Calculated properties

The (11-20) surface plane of WC-type tantalum mononitride (thickness t = 5.9 Å) was studied in GGA-PBEsol, where its density of states within about 0.2 eV of the Fermi energy equals 0.561 states/eV per atom.